Simulation summary

## monoclinic cobalt phosphosulfide [P21/c, no. 14]
DFT (LDA) results
remark: doubtful: it includes the strain energy of another functional's geometry
formation energy: -0.81 eV per atom

## trigonal Bi2 Hg1(10-11) [P-3m1, no. 164], 9.4 Å slab
v2-sregTM results
work function: 4.04 eV